First-principles data

Calculations on NiAg₈ (I4/mmm) with MACE-MPA-0 (machine-learned potential) yield a K0 of 88 GPa.

With PBEsol, we obtain for ZnSnCl₆ (R3̄) (+3% biaxial strain in the (0001) plane) a calculated VBM–CBM gap of 1.79 eV.

Calculations on KScBi₂O₆ (R3) with TM yield a V/N of 15.0 Å³/atom.

With r2SCAN, we obtain for RbBiV2O6 (I-42m) a DOS near EF (about ±0.2 eV) of 0.317 states/eV per atom, a spin polarisation in the vicinity of the Fermi level of 99.99 % and a largest local magnetic moment (spin contribution) of 1.080 μB.

With PBEsol, we obtain for HgVC₄N₄S₄ (I4̄) a largest local magnetic moment (spin contribution) of 0.862 μB.

Calculations on Sr2PbB3P3O15 (C2) with HSEsol yield a calculated VBM–CBM gap of 6.58 eV.

Calculations on Ti₂FeN (R3̄m) with N12 yield a DOS near EF (about ±0.2 eV) of 0.554 states/eV per atom, a Fermi velocity averaged over the Fermi surface of 2.764 10⁵ m/s, a spin polarisation in the vicinity of the Fermi level of 8.36 % and a largest local magnetic moment (spin contribution) of 0.821 μB.

With PBEsol, we obtain for Si₃O₄ (Pbam) an E_form of -2.03 eV atom⁻¹.

Calculations on Cu₂TlBSe₄ (Ama2) with r2SCAN yield a calculated VBM–CBM gap of 0.00 eV.

With CHGNet 0.3.0 (machine-learned potential), we obtain for VRh3 (Pm-3m) (+2.4% biaxial strain in the (111) plane, other dimensions held) an E(ε) − E(0) of 24.43 meV atom⁻¹ and a mean in-plane normal stress in the tension-positive convention of 10.49 GPa.

With LDA, we obtain for UIrGe₂ (Immm) a V/N of 18.0 Å³/atom.

With HSE06, we obtain for ZnS (zinc(II) sulfide) (P3m1) (-2.4% biaxial strain in the (11-20) plane, other dimensions held) a calculated min. direct gap of 3.591 eV and a harmonic mean of the directional hole effective masses of 0.437 m_0. When unstrained ZnS (phase not stated) is measured, the hole mass is 0.57 m_e (average weighted mass). When unstrained ZnS (zincblende, F-43m) is measured, the band gap is 3.7 eV (300 K).